Simulation summary

| formula | system | functional | remark | result |
|---|---|---|---|---|
| (101)-oriented SiO₂ in the alpha-cristobalite phase with 4.9 surface Cl atoms per nm² | etch step (*O)3SiCl + HF(g) + HF(g) → (*O)2SiClF + *OH + HF(g) (HF breaking the Si-O back bond, with a second HF as the proton's relay), cell area 1.63 nm² | HSE06-D3(BJ)//r2SCAN+rVV10 with a CCSD(T) cluster correction | r2SCAN+rVV10 missed its lab check on barriers; a better way to the gas may need less | overall barrier height (greatest energy of any state above any preceding one, desorption steps included) 1.19 eV |
| hydroxylated monoclinic HfO₂(1̄11) with 2.3 terminal and 2.3 bridging OH/nm² | reaction O-H* + Cu(hfac)(vtms) → O-Cu(vtms)* + Hhfac (first ligand exchange; vtms = vinyltrimethylsilane), 1.31 nm² supercell | r2SCAN+rVV10 | this method missed its lab check on barriers; a higher saddle may lie on the way; a lower path may exist; other bonds change too; the path ends above the lowest product, and the step's own rise may be far lower | overall kinetic barrier for reaction and desorption (largest cumulative climb between any state and a later one) 2.90 eV |
| (0001) surface of β-Si₃N₄ with 6.0 NH₂ nm⁻² and 6.0 NH nm⁻² | etch step (*N)2(*NH)Si(NH2) + HF(g) + H2O(g) → (*N)2SiF(NH2)···*NH2 + H2O(g) (HF adding across the Si-N back bond (to *NH), with H2O as the proton's relay), 1.50 nm² supercell | ωB97M-V//r2SCAN+rVV10 | r2SCAN+rVV10 missed its lab check on barriers; a better way to the gas may need less; a lower path may exist | overall barrier height with desorption, max(Ej − Ei) for state j after state i 2.00 eV |
| fluorinated wurtzite ZnO(101̄0) with 11.9 F/nm² | ligand transfer F* + In(CH3)3 → CH3* + InF(CH3)2, which hands CH3 to a top Zn atom (originally bonded to 4 F and 1 O), 1.34 nm² supercell | r2SCAN+rVV10 | this method missed its lab check on barriers; a higher saddle may lie on the way; a more strongly bound state lies off this path; the barrier may be largely the molecule's release from another site; the surface is metastable, as it has a lower form | overall barrier height with desorption, max(Ej − Ei) for state j after state i 1.67 eV |
| N diffusion into the Si-terminated NbSi₂(101̄2) surface | most weakly bound N adatom at a coverage of 4.9 atoms/nm² (5 per cell), the rest remaining adsorbed, from its most stable surface site to its most stable subsurface site within 2.15 Å of the surface | rev-vdW-DF2 | not checked against measurements | overall activation barrier Ea (not ZPE-corrected) 1.12 eV; zero-point vibrational energy (ZPVE) correction to the barrier height -0.04 eV; pre-exponential factor at 300 °C 1.1e+13 s⁻¹ |
| inward O diffusion step at the NiSi(010) surface terminated by Ni and Si | lattice parameters ordered b < a < c, 1.7 atoms nm⁻² O, O moving from its lowest-energy site at 0–2.15 Å depth to its lowest-energy site at 2.15–4.3 Å depth | r2SCAN+rVV10 on rescaled rev-vdW-DF2 geometries | not checked against measurements; the saddle leads to a state with a displaced host atom | overall activation barrier Ea (not ZPE-corrected) 0.59 eV |
| Si(100)-(2×1), with one H on each dimer atom | reaction Si-H* + Ta(NtBu)(NEt2)3 → Si-Ta(NtBu)(NEt2)2* + HNEt2 (ligand exchange on a hydrogen-ended surface), 1.18 nm² cell | HSE06-D3(BJ)//r2SCAN+rVV10 | not checked against measurements | overall kinetic barrier (largest E_later − E_earlier over all pairs of states, counting desorption) 0.79 eV |
| GaN(0001), with OH on three in four of the top Ga atoms and H2O on the rest | reaction O-H* + Ti(NMe2)4 → O-Ti(NMe2)3* + HNMe2 (first ligand exchange), 1.05 nm² cell | ωB97M-V//r2SCAN+rVV10 | r2SCAN+rVV10 missed its lab check on barriers; a higher saddle may lie on the way; includes a rearrangement after desorption; other bonds change too; the polar slab has an unscreened field; the saddle covers only a later part of the step; the saddle may be that of another motion | overall kinetic barrier for reaction and desorption (largest cumulative climb between any state and a later one) 0.06 eV |
| nitrogen outdiffusion at the ruthenium (101̄0) surface | adsorbate density 10.1 N nm⁻² (7/cell), subsurface-to-surface path of the weakest-bound atom between its lowest-energy sites, initial depth up to 2.15 Å, remaining adsorbates on the surface | rev-vdW-DF2 | not checked against measurements; metastable, as a structure with another adatom moved lies lower; the saddle leads to a state with another adatom moved | overall activation barrier Ea (not ZPE-corrected) 0.40 eV; zero-point vibrational energy (ZPVE) correction to the barrier height -0.03 eV; pre-exponential factor at 300 °C 9.6e+12 s⁻¹ |
| H-passivated InN(0001̄), except at the reaction site | reaction C2H5* + H* → C2H6(g) (recombinative desorption) at two neighbouring top atoms (N-C2H5 and N-H), H coverage of 3/4 monolayer, surface supercell of 1.30 nm² | r2SCAN+rVV10 | this method missed its lab check on barriers; a spin crossing wasn't calculated | overall kinetic barrier for reaction and desorption (largest cumulative climb between any state and a later one) 3.78 eV |
| fluorinated m-ZrO₂(1̄11) with 18.0 F/nm² | ligand transfer F* + BBr3 → Br* + BFBr2, which hands Br to a top Zr atom (originally bonded to 5 F and 3 O), 1.33 nm² supercell | RPBE//r2SCAN+rVV10 | r2SCAN+rVV10 missed its lab check on barriers; a higher saddle may lie on the way; includes a rearrangement after desorption; the starting site has a lower form; the surface is metastable, as it has a lower form | overall barrier height with desorption, max(Ej − Ei) for state j after state i 1.60 eV |
| CuCl(110) surface | ligand transfer Cl* + Al(CH3)3 → CH3* + AlCl(CH3)2, which hands CH3 to a top Cu atom (originally bonded to 3 Cl), 1.60 nm² supercell | rev-vdW-DF2//r2SCAN+rVV10 | r2SCAN+rVV10 missed its lab check on barriers; a more strongly bound state lies off this path; no saddle was found; the product has a lower form; the whole slab distorted, so it may not be the real surface | overall barrier height with desorption, max(Ej − Ei) for state j after state i 1.06 eV |
| Ge(100)-(2×1), with one F on each dimer atom | etch step (*Ge)GeF3 + Br(g) → *Ge• + GeBrF3(g) (Br• breaking the last Ge-Ge back bond; once the site has reacted with 2 F2), 1.28 nm² cell | r2SCAN+rVV10 | this method missed its lab check on barriers; a barrierless path may exist; any barrier to the etchant's arrival is left out; other bonds change too; semilocal DFT tends to lower or remove radicals' barriers; the saddle covers only a later part of the step | overall barrier height with desorption, max(Ej − Ei) for state j after state i 0.75 eV |
| outward transport of fluorine atoms at the PtSi (011) facet terminated by silicon | axes b < a < c, 1.3 F atoms/nm², from its most stable site 2.37 to 4.73 Å deep to that up to 2.37 Å deep | BEEF-vdW on rescaled rev-vdW-DF2 geometries | not checked against measurements | overall activation barrier Ea (not ZPE-corrected) 1.14 eV |
| H-covered Ge(001)-2×1 | reaction CH3(g) + H* → CH4(g) (abstraction by a radical) at a surface Sn atom next to Ge, 2.56 nm² cell | RPBE//r2SCAN+rVV10 | r2SCAN+rVV10 missed its lab check on barriers; no saddle was found; the barrier from the intact adsorbed state is unknown | overall kinetic barrier for reaction and desorption (largest cumulative climb between any state and a later one) 0.00 eV |
| otherwise hydrogen-terminated diamond(110) | reaction H(g) + Cl* → HCl(g) (abstraction by a radical) at a surface C atom, neighbouring C atom carrying H, lateral cell area 1.07 nm² | ωB97M-V//r2SCAN+rVV10 with a CCSD(T) cluster correction | r2SCAN+rVV10 missed its lab check on barriers; no saddle was found | overall kinetic barrier for reaction and desorption (largest cumulative climb between any state and a later one) 0.22 eV |